First-principles data

N_O with an additional H near the a-SiO2/a-InGaZnO4 interface, model 2 (distance from interface 1 into the amorphous InGaZnO4: 6.4 Å) was studied in HSE06 (remark: one site in one model; a metastable level; the glass itself may hold the carrier; this method missed its lab check), where its defect level (+2/+1) above EV of a-InGaZnO4 equals 0.66 eV.
One impact of a neutral 35 eV Ar atom on HfO2(-111) (monoclinic, fluorinated, 18.3 F/nm²) (normal incidence, aimed 0.1 Å from the highest atom (F), path passing 0.08 Å from F 1.8 Å above the top and 0.69 Å from Hf at the top, slab at 0 K, depth below the host's highest atom (negative above)) was studied in r²SCAN molecular dynamics (remark: the total energy wasn't well conserved; one trajectory, not a mean), where its kinetic energy of the target slab 1 fs into the simulation equals 0.00 eV, its kinetic energy of the target slab 6 fs into the simulation equals 0.00 eV, its kinetic energy of the target slab 11 fs into the simulation equals 0.06 eV, its kinetic energy of the target slab 16.6 fs into the simulation equals 3.24 eV, its kinetic energy of the target slab 19.4 fs into the simulation equals 8.29 eV and its kinetic energy of the target slab 42.1 fs into the simulation equals 24.18 eV.
the gas-phase dissociation Sn(iPr)(NMe2)⁺ → Sn(iPr) + NMe2⁺ (rearranged) was studied in ωB97M-V//ωB97X-D3(BJ) (remark: not checked against measurements), where its dissociation energy (T = 0 K) equals 1.20 eV.
Within HSE06 on r²SCAN+rVV10 geometries, rocksalt-structured AlN with 16.7% of its cation sites taken by Li and 16.7% by Ta (zero external stress, random alloy modelled by one Al32Li8Ta8N48 SQS) (remark: this method missed its lab check) is found to have a calculated electronic band gap (counting any defect levels) of 1.94 eV.
Within r²SCAN ΔSCF, an In atom (with a share of the trapped electrons; neighbours O at 2.14, 2.16, 2.29 and 2.41 Å; nearest metal Ga at 2.66 Å; 1.81 Å from the defect) at an O vacancy (charge 0; the missing O was bonded to 1 In and 2 Ga; nearest metals In at 1.8 Å, Ga at 1.8 Å, Ga at 3.0 Å, Ga at 3.1 Å and Ga at 3.5 Å) in amorphous oxide of In and Ga in the atomic ratio 1:5 (remark: not checked against measurements; a learned potential made the glass) is found to have an indium 3d core-level binding energy minus its mean value in the film without defects of -0.16 eV.
The reaction AlCH3(g) + H* → AlH(CH3)* (insertion in a surface bond) at a surface Ga atom on GaN (0001) face covered with adsorbed hydrogen (H adatoms at 0.75 per surface atom, 1.05 nm² cell) was studied in HSE06-D3(BJ)//r²SCAN+rVV10 (remark: not checked against measurements), where its E_ads before reaction (negative = bound) equals -3.03 eV and its reaction energy ΔE, separated reactants → product equals -2.56 eV.
Within rev-vdW-DF2, Ta_Ni in FM Ni(100) (site depth 3.4 Å) (remark: this method missed its lab check on pure metals) is found to have an energy to replace one nickel atom with tantalum, using solid tantalum and ferromagnetic solid nickel as reservoirs of -1.00 eV and an energy change on moving the impurity to this site from an equivalent site 5.2 Å below the surface of 0.01 eV.
Within RPBE//r²SCAN+rVV10, the reaction Al* + F* + iPrOH(g) → Al(OiPr)* + HF(g) at a top Al atom (originally bonded to 6 F) on α-AlF3(01-12) at the hexacoordinated surface site (cell area 1.92 nm²) (remark: not checked against measurements) is found to have a reaction energy of the ligand's uptake of 0.77 eV.